Computed values

Formula, Symmetry, Case, Theory, Energy relative to the unstrained cell [meV/atom], "Mean in-plane stress, positive in tension [GPa]"
CaZn2Sb2, P-3m1, +3% biaxial strain in the (0001) plane, PET-MAD-S 1.6 (machine-learned potential), 13.93, 2.768